Al(OH)₂(H₂O)-NH₂ (solvent: water) (reactant, before attack at the bond written as a dash) was studied in ωB97M-V/SMD//B3LYP-D4, where its Wiberg index of the scissile Al–N bond to the leaving group equals 0.38, its IAO atomic charge at the Al centre equals 1.56 e, its IAO partial charge of the leaving nitrogen atom equals -0.83 e, its E(HOMO) equals -10.860 eV and its E_LUMO (possibly a diffuse state) equals 0.547 eV.
the second intermediate in the aqueous cleavage of the Al-N bond of Al(OH)2(H2O)-NHAl(OH)2(H2O) (a cluster model of AlN) by HF2⁻ with NH4⁺ (3 further explicit waters, etchant at 1 mol/L, its parts already together, a path on which the metal first binds the new group; at this point: with the bond whole and a new group other than water on the metal) was studied in ωB97M-V/SMD//B3LYP-D4, where its Wiberg index of the scissile Al–N bond to the leaving group equals 0.43.